DFT results

## cubic magnesium monoxide (Fm-3m, #225), Ba on the Mg site
r2SCAN with HSE06 band edges + a polaron self-interaction correction results
zero phonon line (electron capture at charge +1): 5.29 eV
relaxation energy (electron capture at charge +1): 1.02 eV
mean phonon energy (electron capture at charge +1): 77 meV
lower bound on the Huang Rhys factor (electron capture at charge +1): 13.3
classical barrier to nonradiative capture (electron capture at charge +1): 4.43 eV
emission width at 300 K (electron capture at charge +1): 0.70 eV

## h-BN (P63/mmc), interstitial Al
r2SCAN+rVV10 with HSE06 band edges results
remark: a lower state may be missing; an unsure finite-size correction
zero phonon line (electron capture at charge +3): 3.73 eV
relaxation energy (electron capture at charge +3): 1.19 eV
mean phonon energy (electron capture at charge +3): 46 meV
lower bound on the Huang Rhys factor (electron capture at charge +3): 26.0
classical barrier to nonradiative capture (electron capture at charge +3): 1.35 eV
emission width at 300 K (electron capture at charge +3): 0.65 eV

## 3R-MoS2 (R3m), Ni on Mo's site
r2SCAN+rVV10 with HSE06 band edges results
remark: this method missed its lab check on levels
zero phonon line (electron capture at charge 0): 0.85 eV
relaxation energy (electron capture at charge 0): 0.03 eV
emission width at 300 K (electron capture at charge 0): 0.09 eV

## 4H-carborundum, Ag on the Si site, on the 2b site with 4 C neighbours at a mean 1.89 Å
DD-RSH-CAM results
zero phonon line (electron capture at charge 0): 1.69 eV
relaxation energy (electron capture at charge 0): 0.24 eV
mean phonon energy (electron capture at charge 0): 83 meV
lower bound on the Huang Rhys factor (electron capture at charge 0): 2.9
classical barrier to nonradiative capture (electron capture at charge 0): 2.15 eV
emission peak if radiative (electron capture at charge 0): 1.45 eV

## monoclinic Al7InN8 (Cm, #8), Fe on the In site, an ordered alloy
hybrid DFT (HSE06) results
remark: this method missed its lab check on levels
zero phonon line (hole capture at charge -1): 3.32 eV
relaxation energy (hole capture at charge -1): 0.67 eV
mean phonon energy (hole capture at charge -1): 87 meV
lower bound on the Huang Rhys factor (hole capture at charge -1): 7.7
classical barrier to nonradiative capture (hole capture at charge -1): 2.62 eV
emission peak if radiative (hole capture at charge -1): 2.65 eV

## orthorhombic hafnium zirconate (Cmmm, #65), La on the Hf site
DD-RSH-CAM results
remark: a lower state may be missing; this method missed its lab check on levels
zero phonon line (electron capture at charge 0): 5.06 eV
relaxation energy (electron capture at charge 0): 1.63 eV
mean phonon energy (electron capture at charge 0): 48 meV
lower bound on the Huang Rhys factor (electron capture at charge 0): 33.9
classical barrier to nonradiative capture (electron capture at charge 0): 1.82 eV
emission peak if radiative (electron capture at charge 0): 3.44 eV

## zinc-blende AlAs (F-43m), interstitial Ni
r2SCAN with HSE06 band edges results
remark: a lower state may be missing
zero phonon line (electron capture at charge +1): 1.48 eV
relaxation energy (electron capture at charge +1): 0.19 eV
mean phonon energy (electron capture at charge +1): 41 meV
lower bound on the Huang Rhys factor (electron capture at charge +1): 4.6
classical barrier to nonradiative capture (electron capture at charge +1): 2.23 eV
emission width at 300 K (electron capture at charge +1): 0.25 eV

## orthorhombic disilicon dinitride oxide (Cmc2_1, #36), Cr on the Si site
DD-RSH-CAM results
remark: this method missed its lab check on levels
zero phonon line (electron capture at charge 0): 4.60 eV
relaxation energy (electron capture at charge 0): 1.36 eV
mean phonon energy (electron capture at charge 0): 112 meV
lower bound on the Huang Rhys factor (electron capture at charge 0): 12.1
classical barrier to nonradiative capture (electron capture at charge 0): 1.94 eV
emission peak if radiative (electron capture at charge 0): 3.24 eV

## galena (PbS) (Fm-3m), Sn on Pb's site
r2SCAN+rVV10 with HSE06 band edges results
remark: this method missed its lab check on levels
zero phonon line (hole capture at charge +1): 0.45 eV
relaxation energy (hole capture at charge +1): 0.37 eV
mean phonon energy (hole capture at charge +1): 12 meV
lower bound on the Huang Rhys factor (hole capture at charge +1): 31.6
classical barrier to nonradiative capture (hole capture at charge +1): 0.00 eV

## ferroelectric LiNbO3 (R3c), Cr on Li's site
hybrid DFT (HSE06) results
remark: this method missed its lab check on levels
zero phonon line (electron capture at charge +3): 3.77 eV
relaxation energy (electron capture at charge +3): 1.14 eV
mean phonon energy (electron capture at charge +3): 78 meV
lower bound on the Huang Rhys factor (electron capture at charge +3): 14.6
classical barrier to nonradiative capture (electron capture at charge +3): 1.51 eV
emission peak if radiative (electron capture at charge +3): 2.63 eV

## alpha-SnO (P4/nmm), Ta on Sn's site
DD-RSH-CAM results
remark: an unsure finite-size correction; a charge may not be stable; this method missed its lab check on levels
zero phonon line (electron capture at charge +2): 0.32 eV
relaxation energy (electron capture at charge +2): 0.27 eV
mean phonon energy (electron capture at charge +2): 47 meV
lower bound on the Huang Rhys factor (electron capture at charge +2): 5.8
classical barrier to nonradiative capture (electron capture at charge +2): 0.00 eV

## baddeleyite-type hafnium dioxide, N on the O site, on the 4e site with 3 Hf + 1 O neighbours at a mean 2.19 Å
DD-RSH-CAM results
remark: this method missed its lab check on levels
zero phonon line (electron capture at charge 0): 3.82 eV
relaxation energy (electron capture at charge 0): 1.24 eV
mean phonon energy (electron capture at charge 0): 51 meV
lower bound on the Huang Rhys factor (electron capture at charge 0): 24.2
classical barrier to nonradiative capture (electron capture at charge 0): 1.33 eV
emission peak if radiative (electron capture at charge 0): 2.58 eV